BaSrPt in P3m1 by r2SCAN+rVV10 → magnitude of the Sr quadrupole coupling constant 6.87 MHz, highest nuclear quadrupole resonance frequency of strontium 1.14 MHz
CsRbTl2Br8 in I-4 by r2SCAN+rVV10 → magnitude of the Rb quadrupole coupling constant 1.41 MHz, highest nuclear quadrupole resonance frequency of rubidium 0.705 MHz
ZrGeTe in P4/nmm by r²SCAN → magnitude of the Ge quadrupole coupling constant 78.8 MHz, highest nuclear quadrupole resonance frequency of germanium 13.1 MHz, Vzz(Te) -4.75 ×10²¹ V/m², ηQ(Te) 0.00
La2CuGa in Pmmn by r²SCAN → magnitude of the Cu quadrupole coupling constant 18.9 MHz, highest nuclear quadrupole resonance frequency of copper 9.50 MHz, Vzz(Ga) -1.80 ×10²¹ V/m², ηQ(Ga) 0.20, magnitude of the Ga quadrupole coupling constant 7.43 MHz, highest nuclear quadrupole resonance frequency of gallium 3.74 MHz
La2MnFeO6 in C2/m by r2SCAN+U → magnitude of the Mn quadrupole coupling constant 26.0 MHz, highest nuclear quadrupole resonance frequency of manganese 7.60 MHz, Vzz(Fe) -5.12 ×10²¹ V/m², ηQ(Fe) 0.34
Ti2Ta2Pt in I4/mmm by r²SCAN → magnitude of the Ta quadrupole coupling constant 1113 MHz, highest nuclear quadrupole resonance frequency of tantalum 239 MHz
CrMnSi2 in P21 by r²SCAN → magnitude of the Mn quadrupole coupling constant 19.1 MHz, highest nuclear quadrupole resonance frequency of manganese 5.60 MHz
C12H16B2Mg in P21/c by r2SCAN+rVV10 → magnitude of the B quadrupole coupling constant 3.11 MHz, highest nuclear quadrupole resonance frequency of boron 1.56 MHz